monoclinic ZrNa2GeTe4 [P2/m, no. 10] by HSE06 hybrid DFT => calculated band gap 0.5 eV
monoclinic Zn2GeF8 [C2/m, no. 12] by HSE06 hybrid DFT => calculated band gap 6.4 eV
YCrWO6 [P-31c] by HSE06 hybrid DFT => calculated band gap 3.7 eV
Y3AsTe2 [C2/m] by HSE06 hybrid DFT => calculated band gap 0.0 eV
rhombohedral UAc3Tl3S8 [R-3m, no. 166] by HSE06 hybrid DFT => calculated band gap 2.3 eV
trigonal Sn2MnY6S14 [P3, no. 143] by HSE06 hybrid DFT => calculated band gap 2.5 eV
hexagonal SnCu2La2Si [P-6m2, no. 187] by HSE06 hybrid DFT => calculated band gap 0.0 eV
tetragonal WV8 [I4/mmm, no. 139] by r2SCAN meta-GGA => calculated band gap 0.0 eV
monoclinic TcGaCa2O6 [P21/c, no. 14] by r2SCAN meta-GGA => calculated band gap 0.0 eV
cubic SnAgSb [F-43m, no. 216] by HSE06 hybrid DFT => calculated band gap 0.0 eV
monoclinic GaCaSrGeN [P21/m, no. 11] by HSE06 hybrid DFT => calculated band gap 0.5 eV
orthorhombic Fe5Hf2B4 [Fmmm, no. 69] by r2SCAN meta-GGA => calculated band gap 0.0 eV
LaSc2Fe [P4/mmm] by r2SCAN meta-GGA => calculated band gap 0.0 eV
trigonal Ru3PtY2Ba6O18 [P3m1, no. 156] by HSE06 hybrid DFT => calculated band gap 1.2 eV
trigonal CdPb2Cs3Cl9 [P-3m1, no. 164] by r2SCAN+rVV10 => calculated band gap 3.1 eV
trigonal PaAlGeO6 [P-31c, no. 163] by HSE06 hybrid DFT => calculated band gap 4.6 eV